Calculated properties

r2SCAN+rVV10 run on shorted MIM capacitor with a wurtzite Al0.67Sc0.33N(0001) dielectric and W(110) electrodes, 8 cation planes thick, ordered alloy with zigzag chains of the rarer cation, bcc W strained to fit the film, abrupt single-domain model, with 1/3 N removed for each outermost cation at its top interface, polarized away from the top interface (remark: not checked against measurements) finished: ratio of the out-of-plane polarization in the middle of the film to that of the bulk = 103 %
r2SCAN+rVV10 run on wurtzite Al0.67Sc0.33N(0001) capacitor with Ru(0001) electrodes under short-circuit boundary conditions, 8 cation planes thick, ordered alloy with zigzag chains of the rarer cation, hcp Ru strained to fit the film, abrupt single-domain model, with 1/3 N added for each outermost cation at its top interface, polarized away from the top interface (remark: not checked against measurements) finished: ratio of the out-of-plane polarization in the middle of the film to that of the bulk = 99 %
r2SCAN+rVV10 run on short-circuited Rh/o-Hf0.5Zr0.5O2/Rh heterostructure (polar Pca2_1 phase, all layers (111)-oriented), 6 cation planes thick, ordered alloy, fcc Rh strained to fit the film, abrupt single-domain model, polarization counted from cubic fluorite, with 1/2 O added for each outermost cation at its top interface, polarized toward the top interface (remark: not checked against measurements) finished: ratio of the out-of-plane polarization in the middle of the film to that of the bulk = 128 %